Q: What does r²SCAN give for Co₂Fe₅ (C2/m, monoclinic)?
A: The elastic constant C44 is 131 GPa, the elastic constant C55 is 102 GPa, the elastic constant C66 is 132 GPa, the elastic constant C15 is 23.2 GPa, the elastic constant C25 is 1.6 GPa and the elastic constant C35 is -32.6 GPa.

Q: What does r²SCAN give for CuGe₂P₃ (Cc, monoclinic)?
A: The elastic constant C46 is -14.6 GPa.

Q: What does r²SCAN give for As₄Rb₂Zn₅ (Cmcm, orthorhombic)?
A: The elastic constant C44 is 23.0 GPa, the elastic constant C55 is 29.6 GPa and the elastic constant C66 is 30.0 GPa.

Q: What does r2SCAN+rVV10 give for La₂PdS₃ (C2/c, monoclinic) (remark: elastically unstable)?
A: The elastic constant C46 is -12.5 GPa.

Q: What does r²SCAN give for RhYZn₃ (P2₁/m, monoclinic)?
A: The elastic constant C44 is 42.3 GPa, the elastic constant C55 is 47.7 GPa, the elastic constant C66 is 43.0 GPa, the elastic constant C15 is 0.3 GPa, the elastic constant C25 is 0.1 GPa and the elastic constant C35 is 2.8 GPa.

Task: estimate the r²SCAN result for AlGa₂MnS₆ (C2/c, monoclinic).
Answer: elastic constant C44 48.5 GPa, elastic constant C55 42.4 GPa, elastic constant C66 29.9 GPa, elastic constant C15 0.8 GPa, elastic constant C25 12.4 GPa and elastic constant C35 -16.1 GPa

Task: estimate the r2SCAN+rVV10 result for BaBiAlS4 (P21/m) (remark: elastically unstable).
Answer: elastic constant C44 15.4 GPa, elastic constant C55 29.0 GPa, elastic constant C66 -8.0 GPa, elastic constant C15 -13.3 GPa, elastic constant C25 2.5 GPa and elastic constant C35 7.0 GPa

Task: estimate the r²SCAN result for CuSiZr (Pnma, orthorhombic).
Answer: elastic constant C11 260 GPa, elastic constant C12 99.4 GPa, elastic constant C13 91.9 GPa, elastic constant C22 262 GPa, elastic constant C23 126 GPa and elastic constant C33 248 GPa

Q: What does r²SCAN give for CoIrVW (Pmmm, orthorhombic)?
A: The elastic constant C44 is 170 GPa, the elastic constant C55 is 191 GPa and the elastic constant C66 is 168 GPa.

Q: What does r2SCAN+rVV10 give for C₆H₂₂Cl₄N₂Sn (P-1, triclinic)?
A: The elastic constant C24 is -0.6 GPa, the elastic constant C25 is 2.5 GPa, the elastic constant C26 is -0.3 GPa, the elastic constant C34 is 3.1 GPa, the elastic constant C35 is 1.9 GPa and the elastic constant C36 is 0.3 GPa.

Q: What does r²SCAN give for Fe₆PdPt₅ (Immm, orthorhombic)?
A: The elastic constant C11 is 271 GPa, the elastic constant C12 is 168 GPa, the elastic constant C13 is 186 GPa, the elastic constant C22 is 304 GPa, the elastic constant C23 is 170 GPa and the elastic constant C33 is 273 GPa.

Q: What does r²SCAN give for MgS₈V₄ (P-1, triclinic)?
A: The elastic constant C24 is -4.1 GPa, the elastic constant C25 is 0.0 GPa, the elastic constant C26 is -2.5 GPa, the elastic constant C34 is -3.4 GPa, the elastic constant C35 is 0.7 GPa and the elastic constant C36 is 0.8 GPa.

Task: estimate the r²SCAN result for CaGeO₅Zr (P-1, triclinic).
Answer: elastic constant C11 197 GPa, elastic constant C12 84.1 GPa, elastic constant C13 73.8 GPa, elastic constant C22 211 GPa, elastic constant C23 72.6 GPa and elastic constant C33 186 GPa

Q: What does r²SCAN give for IrMgZn₄ (P6/mmm, hexagonal)?
A: The elastic constant C11 is 232 GPa, the elastic constant C12 is 101 GPa, the elastic constant C13 is 55.8 GPa, the elastic constant C33 is 173 GPa and the elastic constant C44 is 56.5 GPa.

Task: estimate the r²SCAN result for As₃HfSc₂ (I4/mmm, tetragonal).
Answer: elastic constant C11 194 GPa, elastic constant C12 88.6 GPa, elastic constant C13 35.3 GPa, elastic constant C33 247 GPa, elastic constant C44 54.5 GPa and elastic constant C66 104 GPa

Task: estimate the r²SCAN result for B₂C₂La (I4/mcm, tetragonal).
Answer: elastic constant C11 422 GPa, elastic constant C12 181 GPa, elastic constant C13 51.0 GPa, elastic constant C33 232 GPa, elastic constant C44 86.2 GPa and elastic constant C66 184 GPa

Task: estimate the r²SCAN result for AlBaGa (P4/nmm, tetragonal).
Answer: elastic constant C11 74.5 GPa, elastic constant C12 10.6 GPa, elastic constant C13 16.1 GPa, elastic constant C33 28.3 GPa, elastic constant C44 20.2 GPa and elastic constant C66 40.8 GPa

Q: What does r2SCAN+U give for CsMnF4·2H2O (C2/c)?
A: The elastic constant C44 is 7.8 GPa, the elastic constant C55 is 13.3 GPa, the elastic constant C66 is 10.7 GPa, the elastic constant C15 is 3.6 GPa, the elastic constant C25 is 4.0 GPa and the elastic constant C35 is 2.0 GPa.

Q: What does r²SCAN give for B2 ScAg (Pm-3m)?
A: The elastic constant C11 is 116 GPa, the elastic constant C12 is 75.9 GPa and the elastic constant C44 is 47.8 GPa.

Task: estimate the r²SCAN result for Cu₂GaS₃ (Imm2, orthorhombic).
Answer: elastic constant C44 47.3 GPa, elastic constant C55 45.1 GPa and elastic constant C66 18.5 GPa

Q: What does r²SCAN give for Sc2CoPtC (P4/mmm)?
A: The elastic constant C11 is 277 GPa, the elastic constant C12 is 58.8 GPa, the elastic constant C13 is 86.4 GPa, the elastic constant C33 is 322 GPa, the elastic constant C44 is 55.6 GPa and the elastic constant C66 is 61.5 GPa.

Q: What does r²SCAN give for GeS₃Y₄ (I4/mmm, tetragonal)?
A: The elastic constant C11 is 217 GPa, the elastic constant C12 is 26.2 GPa, the elastic constant C13 is 26.0 GPa, the elastic constant C33 is 209 GPa, the elastic constant C44 is 42.2 GPa and the elastic constant C66 is 44.0 GPa.

Q: What does r2SCAN+rVV10 give for C₁₂H₂₂O₄Pb (P-1, triclinic)?
A: The elastic constant C24 is 0.1 GPa, the elastic constant C25 is -0.4 GPa, the elastic constant C26 is -0.6 GPa, the elastic constant C34 is 2.6 GPa, the elastic constant C35 is -0.9 GPa and the elastic constant C36 is 0.6 GPa.

Q: What does r²SCAN give for Ge₂Mg₆Sr (P4/mmm, tetragonal)?
A: The elastic constant C11 is 93.4 GPa, the elastic constant C12 is 17.6 GPa, the elastic constant C13 is 25.8 GPa, the elastic constant C33 is 81.2 GPa, the elastic constant C44 is 31.1 GPa and the elastic constant C66 is 35.8 GPa.

Q: What does r²SCAN give for Al₂Ni₄Zr₃ (C2/m, monoclinic)?
A: The elastic constant C44 is 75.0 GPa, the elastic constant C55 is 51.6 GPa, the elastic constant C66 is 48.8 GPa, the elastic constant C15 is -1.6 GPa, the elastic constant C25 is -7.3 GPa and the elastic constant C35 is 20.6 GPa.

Task: estimate the r²SCAN result for K2Dy4Cu4Se9 (C2/m).
Answer: elastic constant C11 80.1 GPa, elastic constant C12 35.8 GPa, elastic constant C13 29.9 GPa, elastic constant C22 112 GPa, elastic constant C23 20.7 GPa and elastic constant C33 95.9 GPa

Q: What does r²SCAN give for BaCa₇Mg₅ (Imm2, orthorhombic)?
A: The elastic constant C44 is 7.0 GPa, the elastic constant C55 is 7.7 GPa and the elastic constant C66 is 11.5 GPa.

Q: What does r2SCAN+rVV10 give for BiCl₆Yb (C2, monoclinic)?
A: The elastic constant C11 is 26.9 GPa, the elastic constant C12 is 14.7 GPa, the elastic constant C13 is 4.7 GPa, the elastic constant C22 is 27.7 GPa, the elastic constant C23 is 4.2 GPa and the elastic constant C33 is 16.2 GPa.

Task: estimate the r²SCAN result for GdLu₇O₁₂ (I2₁2₁2₁, orthorhombic).
Answer: elastic constant C11 241 GPa, elastic constant C12 119 GPa, elastic constant C13 119 GPa, elastic constant C22 241 GPa, elastic constant C23 119 GPa and elastic constant C33 243 GPa

Task: estimate the r²SCAN result for kieserite (MgSO₄·H₂O).
Answer: elastic constant C44 31.7 GPa, elastic constant C55 46.8 GPa, elastic constant C66 32.5 GPa, elastic constant C15 -29.7 GPa, elastic constant C25 -9.1 GPa and elastic constant C35 -8.0 GPa

Task: estimate the r²SCAN result for PtSSe₂Y₄ (P2/m, monoclinic).
Answer: elastic constant C11 124 GPa, elastic constant C12 44.4 GPa, elastic constant C13 50.2 GPa, elastic constant C22 138 GPa, elastic constant C23 55.1 GPa and elastic constant C33 117 GPa

Task: estimate the r2SCAN+rVV10 result for Cu₂GaSeTe₂ (Cc, monoclinic).
Answer: elastic constant C44 13.0 GPa, elastic constant C55 17.9 GPa, elastic constant C66 25.5 GPa, elastic constant C15 7.2 GPa, elastic constant C25 -6.4 GPa and elastic constant C35 -1.7 GPa